{"formula": "Sr₄As₂O", "sg": "I4/mmm, No. 139", "xc": "diffusion Monte Carlo on cohesion (with LDA's fixed nodes)", "E_coh (DMC) [eV atom⁻¹]": 3.99}